First-principles data

- intermetallic Ta<sub>3</sub>Co<sub>8</sub>Be<sub>3</sub> (Fm-3m, cubic): the learned potential PET-OMATPES, at its own relaxed structure and not DFT's MLIP-relaxed volume 11.24 Å3/atom, formation energy ΔE<sub>f</sub> with structures relaxed and evaluated by a machine-learned interatomic potential -0.141 eV/atom, MLIP energy above competing phases (MLIP-relaxed structures) 75 meV/atom